r2SCAN+rVV10 gives the band of the Hf-Cl stretch of Cl bonded to Hf (the lower in wavenumber of 2 such; one mode per cell) at the reacting site after the step O-H* + HfCl4 → O-HfCl3* + HCl on (2×1)-reconstructed Ge(100) surface with each dimer capped by one OH and one H and all OH on the same side of the row (1.3 nm² per periodic cell) (remark: the product may have lower forms) a mean length of the bonds involved in the stretch of 2.417 Å, a bond-parallel Cartesian force constant k_∥ between the two bonded atoms of 8.4 eV/Å² and a participation of the named motion in the band of 71 %.
r2SCAN ΔSCF predicts that C on Si's site next to O on N's site in beta-Si3N4 [P63/m] (charge -1, on the N site with 3 Si at 1.73 to 1.74 Å, atom: C with 3 N at 1.51 to 1.54 Å and 1 Si at 1.95 Å, part of the defect) (remark: such values missed their lab check) has a C 1s XPS chemical shift vs. C on the Si site (q = 0) of -4.03 eV, an initial-state contribution to the C 1s core-level shift relative to substitutional C on the Si site in charge state 0 of -4.02 eV and a final-state contribution to the C 1s core-level shift relative to C on the Si site in charge state 0 of -0.01 eV.
r2SCAN+rVV10 gives wurtzite AlN with Sc on 25% of the cation sites (stress-free, one quasi-random Al36Sc12N48 cell, uniform polarization reversal through the layered hexagonal structure) (remark: this method missed its lab check; real films switch at far lower fields) an ideal coercive field from the steepest point of the switching energy profile, forward of 17.4 MV/cm and an intrinsic coercive field from max. dE/dP along the path, backward switching of 16.7 MV/cm.
HSE06 on r2SCAN geometries gives an In atom (bonded to 6 O at 2.15 to 2.24 Å) in amorphous InGaZnO4 (defect-free, quenched sample 1) (remark: such values missed their lab check, which had only other elements; a learned potential made the glass) a ¹¹⁵In nuclear quadrupole coupling constant (C_Q) of -142 MHz.
hybrid DFT (HSE06) predicts that Ga adatom on free-standing monolayer GaTe (remark: not checked against measurements) has a ΔH_f (neutral, Δμ_Ga = 0, bulk Ga reference) of 1.81 eV, a neutral defect formation energy (Ga-rich) of 1.81 eV and a neutral defect formation energy (Te-rich) of 2.74 eV.
DFT (r2SCAN) predicts that wurtzite-structure GaN containing 16.7 at.% calcium and 8.33 at.% tantalum relative to total cations (fully relaxed Ga36Ca8Ta4N48 supercell, one special quasi-random structure) (remark: not checked against measurements) has an electromechanical coupling coefficient k_t² of 3.1 %.
transition-state theory on ωB97M-V//r2SCAN+rVV10 gives the reaction [C4H9O3P]H* + HfCp(NMe2)3 → [C4H9O3P]Hf(C5H5)(NMe2)2* + HNMe2 (HfCp(NMe2)3 = (cyclopentadienyl)tris(dimethylamido)hafnium) at a full inhibitor layer of butylphosphonic acid (bound by BuPO3H2 + OH* → PC4H10O3* + H2O; 3.4 per nm²) on amorphous SiO2 with 4.1 OH per nm² (1.45 nm² cell, gas at 10 Pa) (remark: not checked against measurements; from a constrained structure, not a true saddle; one patch of a glass that a learned potential made; the slab has a lower form; the top may be a constrained point on the way into the layer; with estimated vibrations) a log10 of the net turnover frequency in s⁻¹ at 150 °C, neglecting competing reactions of -0.2, a log10 of the net turnover frequency in s⁻¹ at 250 °C, neglecting competing reactions of -1.1 and a log10 of the net turnover frequency in s⁻¹ at 350 °C, neglecting competing reactions of -1.7.
rev-vdW-DF2 predicts that GaEt3 adsorbed on bare cubic TaN(100), distorted (not dissociated, surface concentration 0.65E14 cm-2) (remark: the thin slab distorts; the surface is metastable, as it has a lower form) has a shortest Ga_ads–N_surf bond distance of 2.04 Å.
DFT (r2SCAN) predicts that an O atom (bonded to 1 In, 2 Ga and 1 Zn; 2.95 Å from the defect) at interstitial H (charge -1; as a hydroxyl; nearest metals Ga at 2.4 Å, Zn at 2.6 Å, Zn at 2.8 Å, In at 2.9 Å and Ga at 3.0 Å) in amorphous 4:2:3 indium-gallium-zinc oxide (remark: not checked against measurements; a learned potential made the glass; metals trap two of the electrons, and in HSE06 such forms are almost never as stable as charge +1; without the cell's charged background, about 0.2 eV higher per unit of positive charge; with the core hole its sign may differ) has an initial-state O 1s core-level shift (CLS) from the mean O binding energy in the defect-free film of 0.64 eV and an initial-state O 1s core-level binding energy shift relative to the same atom in the defect-free structure of 0.21 eV.
r2SCAN+rVV10//rev-vdW-DF2 gives the decomposition CH3O* → HCHO* + H* over MnP-structured RhSi (011), Si termination, axes b < a < c (remark: the same calculation in rev-vdW-DF2 missed its lab check) a forward barrier E_a,fwd, referenced to the adsorbed reactant of 1.27 eV.
r2SCAN+rVV10//rev-vdW-DF2 gives the reaction I2* → 2 I* on Si-terminated CoSi2(111) (remark: the same calculation in rev-vdW-DF2 missed its lab check; the path may rise further; only an estimate, as no saddle converged) a forward barrier E_a,fwd, referenced to the adsorbed reactant of 0.01 eV and an E_a,app (from the gas-phase reactant) of -1.19 eV.
scalar-relativistic CCSD(T) predicts that the Al + Hg system (two neutral atoms in free space) (lowest electronic state found, relative to the separated-atom limit) (remark: not checked against measurements) has an energy relative to the separated atoms at R = 0.6 Å of 856.5 eV, an energy relative to the separated atoms at R = 0.7 Å of 513.0 eV, an energy relative to the separated atoms at R = 0.8 Å of 323.0 eV, an energy relative to the separated atoms at R = 0.9 Å of 207.3 eV, an energy relative to the separated atoms at R = 1 Å of 132.0 eV and an energy relative to the separated atoms at R = 1.1 Å of 84.73 eV.
rev-vdW-DF2 gives the reaction CH3CCH2* → CH3CCH* + H* on Co/Si-terminated CoSi(100) (remark: not checked against measurements) a ΔE_rxn (species adsorbed separately) of 0.71 eV.
r2SCAN + Landauer transport predicts that H at the Σ11 (113)[1-10] symmetric tilt grain boundary in fcc Ir (interstitial, 2.72 solute atoms per nm²) (remark: this method missed its lab check on pure metals' clean boundaries; may not be converged) has a segregation-induced change in GB specific resistance of 0.005 fΩ m², a specific resistance (resistance × area) of 0.289 fΩ m², an average reflection probability R of 37.1 % and a conductance per area from the Landauer formula of 1.282 ×10¹⁵ S/m².
r2SCAN on HSE06 geometries predicts that a Te-vacancy complex in Si (charge +1, spin 1/2, about Cs symmetry, nucleus: Si with 4 Si at 2.34 to 2.38 Å, 5.94 Å from the atom with the most spin, mean of 2 alike) (remark: the isotropic part lacks core polarization) has an isotropic hyperfine interaction with the ²⁹Si nucleus of -17.2 MHz and a ²⁹Si dipolar hyperfine coupling T (A∥ = a_iso + 2T) of -3.20 MHz.
RPBE + defect scattering theory predicts that Au vacancy in Au [Fm-3m] has a residual resistivity per atomic percent in the dilute limit of 2.00 μΩ cm per at.%.
optB88-vdW//rev-vdW-DF2 gives the elementary step Ti(NH)Cl3* → TiNCl3* + H* at the N/Ti-terminated (100) surface of TiN (remark: the same calculation in rev-vdW-DF2 missed its lab check) a forward barrier E_a,fwd, referenced to the adsorbed reactant of 1.61 eV.
r2SCAN+rVV10 gives MoO2Cl2/GaAs(110), clean surface (not dissociated, surface concentration 0.74E14 cm-2) a shortest Mo_ads–As_surf bond distance of 2.74 Å, a shortest O_ads–Ga_surf bond distance of 2.14 Å, a largest adsorption-induced change in Mo-Cl bond length of 0.096 Å and a largest adsorption-induced change in Mo-O bond length of 0.056 Å.
r2SCAN+rVV10 predicts that SrTiO3 perovskite ((110) film at -2% biaxial strain, space group Imm2) (remark: not checked against measurements) has an O contribution to the valence band maximum of 0.97 and a titanium character of the conduction-band-edge states of 0.93.
ωB97M-V/SMD//B3LYP-D4 gives the first transition state for In–Sb bond cleavage in InCl2(H2O)-SbH2 (InSb cluster model) by HCl in water (3 further explicit waters, etchant at 1 mol/L, its parts already together, a path on which the metal first binds the new group; at this point: In-Cl forms) a Wiberg bond order (WBO) of the indium–antimony bond to the leaving group of 1, an IAO charge on the central In atom of 0.86 e, an IAO charge on the leaving Sb of 0.18 e and a Wiberg bond order of the In–Cl bond being formed of 0.23.
harmonic transition-state theory on r2SCAN+rVV10//rev-vdW-DF2 predicts that the dissociation of adsorbed BHBr2 into adsorbed BHBr and Br on Mo(110) (remark: the same calculation in rev-vdW-DF2 missed its lab check on barriers; the saddle is mainly another motion than the bond's breaking) has a log₁₀ of the forward rate constant k_f (s⁻¹) at 200 °C of 12.2, a log₁₀ of the forward rate constant k_f (s⁻¹) at 300 °C of 12.2, a log₁₀ of the forward rate constant k_f (s⁻¹) at 400 °C of 12.2, a log10 of the reverse rate coefficient in s⁻¹ per surface site at 300 °C, for unit coverages of the reacting species of 0.7 and a base-10 logarithm of the reactive sticking coefficient at 300 °C of 0.0.
r2SCAN+rVV10 predicts that the reaction Si-C + H2 → Si-H + H-C of one molecule with one Si-C bond in amorphous SiCN:H with a hydrogen content of 39 at.% (simulation cell Si36N22C28H54) (avg. over 3 typical bond sites) (remark: this method missed its lab check on reaction energies; the glass is a bond-switching model) has a net reaction energy E_rxn (reference: molecule in vacuum and empty glass matrix, negative values favorable) of 1.52 eV.
scalar-relativistic Hartree-Fock gives the Ag + W system (two neutral atoms in free space) (lowest electronic state found, relative to the separated-atom limit) (remark: not checked against measurements) an energy relative to the separated atoms at R = 0.4 Å of 7808.4 eV, an energy relative to the separated atoms at R = 0.45 Å of 5390.6 eV, an energy relative to the separated atoms at R = 0.5 Å of 3811.9 eV, an energy relative to the separated atoms at R = 0.6 Å of 2058.8 eV, an energy relative to the separated atoms at R = 0.7 Å of 1180.0 eV and an energy relative to the separated atoms at R = 0.8 Å of 689.7 eV.
DFT (r2SCAN) predicts that interstitial hydrogen in an amorphous HfO2 stack between Ti3AlC(001) electrodes (0.9 Å from the outermost atomic plane of the electrode at interface 1, 7.2×10¹³ cm⁻²) (remark: one site in one model; the oxide holds a little charge at the Fermi level; only its sign was checked against measurements) has an electron injection barrier shift (positive = EWF increase) of 0.04 eV.